DFT results

We ran DSH on a substitutional germanium impurity at the tungsten site (Ge(W)) (5-fold site) in triclinic La₂W₂O₉ (substituted fraction x = 1/4) (remark: doubtful) and found that its computed largest eigenvalue gap in the neighborhood of the Fermi level is 3.392 eV.

When a substitutional tellurium impurity at the chlorine site (Te(Cl)) in SrH₁₂O₆Cl₂ (space group No. 150) (substituted fraction x = 1/4) is calculated with hybrid DFT (HSE06), the computed largest eigenvalue gap in the neighborhood of the Fermi level is 2.670 eV, the computed HOMO-LUMO gap is 1.718 eV, the net spin magnetization integrated over the cell is 1 μB and the largest single-site spin moment (m_max) is 0.418 μB.

When a substitutional carbon impurity at the phosphorus site (C(P)) in Ga₄Al₂N₅P (space group No. 8) (substituted fraction x = 1/6) is calculated with hybrid DFT (HSE06) (remark: doubtful: the cells may be in different spin or electronic states, so their differences needn't come from the stated change), the computed largest eigenvalue gap in the neighborhood of the Fermi level is 0.393 eV.

When a neutral O vacancy (site 1 of 3) in AgInSe2O8 (space group C2/m) (36-atom cell) is calculated with evGW0@PBEsol, the computed largest eigenvalue gap in the neighborhood of the Fermi level is 4.151 eV and the computed HOMO-LUMO gap is 4.151 eV.

When a substitutional carbon impurity at the phosphorus site (C(P)) (next to 3 Al and 1 In) in InAl₃P₃As (space group No. 38) (substituted fraction x = 1/12) is calculated with mBEEF, the computed largest eigenvalue gap in the neighborhood of the Fermi level is 1.134 eV and the computed HOMO-LUMO gap is 0.000 eV.

We ran hybrid DFT (HSE06) on a neutral magnesium vacancy (V(Mg)) (site 1 of 2) in Mg₃NiO₄ (space group No. 65) (simulation box of 32 atoms) (remark: doubtful) and found that its computed largest eigenvalue gap in the neighborhood of the Fermi level is 1.747 eV.

When a substitutional bismuth impurity at the titanium site (Bi(Ti)) in TiS₂ (space group No. 141) (substituted fraction x = 1/8) is calculated with hybrid DFT (HSE06), the computed largest eigenvalue gap in the neighborhood of the Fermi level is 0.213 eV and the computed HOMO-LUMO gap is 0.000 eV. In experiments on undoped TiS2 (C6, P-3m1), the optical gap is 0.7 eV (298 K, Ti1+xS2, x near 0).

We ran DD-r²SCANH on Na₂MnGeO₄ (space group No. 7) and found that its computed largest eigenvalue gap in the neighborhood of the Fermi level is 4.519 eV, its computed HOMO-LUMO gap is 4.519 eV and its largest single-site spin moment (m_max) is 4.298 μB.

We ran HSE12s on a substitutional oxygen impurity at the fluorine site (O(F)) in Rb₂ScAgF₆ (space group No. 139) (substituted fraction x = 1/18) and found that its computed largest eigenvalue gap in the neighborhood of the Fermi level is 3.271 eV, its computed HOMO-LUMO gap is 1.906 eV, its net spin magnetization integrated over the cell is 1 μB and its largest single-site spin moment (m_max) is 0.518 μB.

We ran DD-r²SCANH on a substitutional sulfur impurity at the bromine site (S(Br)) (next to 2 Tl) in Cs₂Tl₃Br₅ (space group No. 12) (substituted fraction x = 1/15) (remark: doubtful) and found that its computed largest eigenvalue gap in the neighborhood of the Fermi level is 2.669 eV.

We ran hybrid DFT (HSE06) on a neutral Ga-on-W antisite in InGaWO6 (space group P-421m) (36-atom cell) and found that its computed largest eigenvalue gap in the neighborhood of the Fermi level is 1.346 eV, its computed HOMO-LUMO gap is 0.000 eV, its net spin magnetization integrated over the cell is 3 μB and its largest single-site spin moment (m_max) is 0.742 μB.

We ran rMS-RPBEl on scheelite-type KReO₄ and found that its computed largest eigenvalue gap in the neighborhood of the Fermi level is 4.418 eV and its computed HOMO-LUMO gap is 4.418 eV.

We ran WC on a substitutional selenium impurity at the iodine site (Se(I)) (site 2 of 2) in Cs₄AgI₃ (space group No. 65) (substituted fraction x = 1/12) and found that its computed largest eigenvalue gap in the neighborhood of the Fermi level is 2.411 eV and its computed HOMO-LUMO gap is 0.000 eV.

We ran r²SCAN+SOC on a substitutional phosphorus impurity at the nitrogen site (P(N)) in baddeleyite-type TaNO (substituted fraction x = 1/16) and found that its computed largest eigenvalue gap in the neighborhood of the Fermi level is 1.559 eV and its computed HOMO-LUMO gap is 1.559 eV. Experiment gives undoped TaNO (P21/c) a band gap of 2.5 eV.

When a substitutional manganese impurity at the iron site (Mn(Fe)) in AgFeF₄ (space group No. 63) (substituted fraction x = 1/6) is calculated with HSE12s (remark: not the ground state), the computed largest eigenvalue gap in the neighborhood of the Fermi level is 4.262 eV, the computed HOMO-LUMO gap is 4.262 eV, the net spin magnetization integrated over the cell is 29 μB and the largest single-site spin moment (m_max) is 4.344 μB.

We ran DFT (r2SCAN) on a substitutional titanium impurity at the yttrium site (Ti(Y)) (site 1 of 3) in Y₆NiI₁₀ (space group No. 2) (substituted fraction x = 1/12) and found that its computed largest eigenvalue gap in the neighborhood of the Fermi level is 0.683 eV and its computed HOMO-LUMO gap is 0.683 eV.

When MgAu₂O₄ (space group No. 15) is calculated with hybrid DFT (HSE06), the computed largest eigenvalue gap in the neighborhood of the Fermi level is 3.097 eV and the computed HOMO-LUMO gap is 3.097 eV.

We ran GAM on RbCdCrCl6 (space group P312) and found that its computed largest eigenvalue gap in the neighborhood of the Fermi level is 1.692 eV and its computed HOMO-LUMO gap is 1.692 eV.

We ran hybrid DFT (HSE06) on K₂Li₂PbO₄ (space group No. 12) and found that its computed largest eigenvalue gap in the neighborhood of the Fermi level is 3.021 eV and its computed HOMO-LUMO gap is 3.021 eV.

We ran DFT (r2SCAN) on a substitutional iodine impurity at the sulfur site (I(S)) (site 4 of 4) in wurtzite-kesterite Ag₂ZnSiS₄ (substituted fraction x = 1/16) and found that its computed largest eigenvalue gap in the neighborhood of the Fermi level is 1.487 eV and its computed HOMO-LUMO gap is 0.396 eV. When undoped Ag2ZnSiS4 (Pc) is measured, the optical gap is 3.28 eV.

We ran LAK on Al₂TaNbO₈ (space group No. 8) and found that its computed largest eigenvalue gap in the neighborhood of the Fermi level is 4.358 eV and its computed HOMO-LUMO gap is 4.358 eV.

When a substitutional sulfur impurity at the phosphorus site (S(P)) (site 3 of 4) in AlB₃P₄ (space group No. 160) (substituted fraction x = 1/16) is calculated with hybrid DFT (HSE06), the computed largest eigenvalue gap in the neighborhood of the Fermi level is 0.323 eV and the computed HOMO-LUMO gap is 0.000 eV.

We ran hybrid DFT (HSE06) on Sn substituting for Pb (next to 2 Se and 4 Te) in Pb4Cd3SeTe6 (space group C2/m) (12.5% Sn) and found that its computed largest eigenvalue gap in the neighborhood of the Fermi level is 0.307 eV and its computed HOMO-LUMO gap is 0.307 eV.

We ran HISS on a substitutional ruthenium impurity at the iron site (Ru(Fe)) in Ac₂FeN₃ (space group No. 71) (substituted fraction x = 1/6) and found that its computed largest eigenvalue gap in the neighborhood of the Fermi level is 1.014 eV, its computed HOMO-LUMO gap is 1.014 eV, its net spin magnetization integrated over the cell is 2 μB and its largest single-site spin moment (m_max) is 2.787 μB.